{"compound": "Sc2Mn3Al", "space_group": "C2", "system": "(001) surface", "method": "DFT-r2SCAN", "work function [eV]": 3.54}
{"compound": "BaIn2", "space_group": "Imma", "system": "(011) surface", "method": "DFT-r2SCAN", "work function [eV]": 2.70}